First-principles data

compound & space group & system & functional & remark & result \\
\hline
Ga5SbAs2Se3 & Pmm2 & - & r²SCAN+rVV10 & doubtful: it includes the strain energy of another functional's geometry & alloy formation enthalpy from the Pmm2 parent compounds Ga5As3Se3 and Ga5Sb3Se3 9.567 meV/atom \\
Sc4CuAu3Ga4 & No. 6 & - & PET-MAD-S 1.6 (machine-learned potential) & - & incompressibility 96 GPa \\
CaMgGa2Al & No. 119 & (1 0 0) facet, d_slab = 4.2 Å & r²SCAN+rVV10 & doubtful & work function 3.39 eV \\
Mg9InSn2 & No. 123 & substitutional Pb on the In site, 1 out of 4 & rMS-RPBEl & doubtful: it includes the strain energy of another functional's geometry & substitution energy E_sub 0.02 eV \\
K2NiCl4 & I4/mmm & (001) surface, 15.0 Å film & GGA-PBEsol & - & total magnetic moment per atom 0.04 μB per atom \\
As2S2Se & No. 14 & nanosheet, number of layers: 2 & HSE06+D3 & - & computed direct band gap 2.628 eV; direction-averaged hole mass m_h (harmonic mean) 1.681 m_0 \\
Ti5Co2 & C2/c & - & BEEF-vdW & doubtful: the average over energy may be far from the value at the Fermi level itself, and can even change the other way & DOS within ~0.4 eV of E_F 1.114 states/eV per atom \\
RuRh8 & - & (100)-oriented slab, parent-cubic {110} orientation, thickness of about 8 Å, with replacement of the outermost rhodium by nickel & HSE & - & computed band gap E_g 0.00 eV \\
CaMg2Rh & No. 62 & substitutional Mn on the Mg site, 1 out of 16 & r²SCAN & - & DOS within ~0.4 eV of E_F 0.464 states/eV per atom; spin polarization near the Fermi level -2.95 %; cell spin magnetic moment 4.263 μB; largest on-site spin moment 4.207 μB \\
KNbO3 & No. 38 & substitutional Ge on the Nb site, 1 out of 8 & LC-ωPBE & doubtful & cell spin magnetic moment 1 μB \\
BiSO3F & No. 11 & (1 0 0) facet, d_slab = 9.1 Å & HSE & doubtful: it includes the strain energy of another functional's geometry & E_surf 0.14 J m⁻² \\
Y3CuO6 & No. 2 & (1 1 0) facet, d_slab = 5.8 Å & r²SCAN & - & conduction band minimum below the vacuum level 4.62 eV \\
Cu3Ta2O8 & No. 2 & - & HSE & not the ground state & density 7.451 g/cm³; mean nearest-neighbour distance 1.911 angstrom; cell length a 5.208 angstrom; b 5.434 angstrom; c-axis lattice parameter 6.067 angstrom; average distance from Ta to its 6 nearest neighbors 2.005 angstrom \\
Ba2SrReO6 & No. 12 & (0 1 0) facet, d_slab = 11.9 Å & GGA-PBEsol & - & DOS within ~0.2 eV of E_F 0.566 states/eV per atom \\
W4Mo3 & No. 12 & (0 0 1) facet, d_slab = 10.4 Å & GGA-PBEsol & - & work function 4.20 eV \\
ScAgF4 & No. 14 & (0 1 0) facet, d_slab = 12.9 Å & GGA-PBEsol & - & conduction band minimum below the vacuum level 4.22 eV \\
LaCo2Pt2Si & Cmmm & - & LDA & - & DOS within ~0.4 eV of E_F 0.975 states/eV per atom; spin polarization near the Fermi level -46.03 %; largest on-site spin moment 0.843 μB \\
La3CoAl3Sn2 & No. 189 & - & LDA & doubtful: it includes the strain energy of another functional's geometry & formation energy per atom -0.57 eV per atom \\
CaYPt4In2 & No. 187 & - & HSE12s & - & DOS within ~0.4 eV of E_F 0.374 states/eV per atom \\
BaAuAl2Ge & I4mm & neutral Al-on-Au antisite, 25-atom cell, from the pure elements & GGA-PBEsol & - & defect formation enthalpy ΔH_f 1.28 eV \\
W2MoGe2Si4 & No. 107 & - & rMS-RPBEl & doubtful: it includes the strain energy of another functional's geometry & formation energy per atom -0.26 eV per atom \\
VSn3S3Se5 & No. 6 & - & rVV10 & - & formation energy per atom -0.43 eV per atom \\
Pt2AuGa2 & No. 127 & - & GGA-PBEsol & - & average volume per atom 15.5 Å³ per atom \\
Ba6Au3Cu9Zn2As10 & No. 5 & dopants close together & HSE & doubtful: it includes the strain energy of another functional's geometry & energy of the pair relative to the two isolated defects -0.018 eV \\